Simulation summary

r2SCAN+rVV10 run on initially clean InP(110) with 0.7 adsorbed HBr molecules per nm², surface unit cell of 1.47 nm² finished: mean Bader charge per added hydrogen atom bonded to 1 P = -0.48 e, average H–P bond length of added H bonded to 1 P = 1.416 angstrom